Calculated properties

Q: What does rev-vdW-DF2 give for Mo(CH2CCH2)Cp(CO)2 adsorbed on Mo(111)?
A: The longest C-O bond length within the adsorbate is 1.39 Å.

Q: What does rev-vdW-DF2 give for Al(acac)(CH<sub>3</sub>)* on Ru(0001) (acac: acetylacetonate)?
A: The longest C-O bond length within the adsorbate is 1.43 Å.